Crystal & Space group & Case & Functional & Remark & Result \\
\hline
monoclinic zirconia & - & Sc-for-Zr substitution adjacent to a Cl-for-O substitution (ScZr–ClO), charge 0, on the O site with 3 Zr at 2.05 to 2.16 Å, atom: Sc with 6 O at 2.03 to 2.56 Å and 1 Cl at 2.39 Å, part of the defect & PBEsol ΔSCF on r2SCAN geometries & such values missed their lab check, which had only other elements & ΔE_B(Sc 2p) relative to Sc_Zr (q = -1) 0.10 eV \\
wurtzite aluminum nitride & P6_3mc & H interstitial adjacent to a Sc-for-Al substitution (H_i–Sc_Al), charge +1, atom: Sc with 4 N at 2.03 to 2.13 Å, part of the defect & PBEsol ΔSCF on r2SCAN geometries & such values missed their lab check, which had only other elements & ΔE_B(Sc 2p) relative to Sc_Al (q = 0) 1.06 eV \\
wurtzite gallium nitride & - & Sc-for-Ga substitution adjacent to a S-for-N substitution (ScGa–SN), charge +1, atom: Sc with 4 N at 2.03 to 2.44 Å and 1 S at 2.48 Å, part of the defect & PBEsol ΔSCF on r2SCAN geometries & such values missed their lab check, which had only other elements & ΔE_B(Sc 2p) relative to Sc_Ga (q = 0) 0.34 eV \\
m-hafnium oxide & - & Sc-for-Hf substitution adjacent to a Mg-for-Hf substitution (ScHf–MgHf), charge -1, atom: Sc with 6 O at 2.07 to 2.25 Å, part of the defect & PBEsol ΔSCF on r2SCAN geometries & such values missed their lab check, which had only other elements & ΔE_B(Sc 2p) relative to Sc_Hf (q = -1) 0.07 eV \\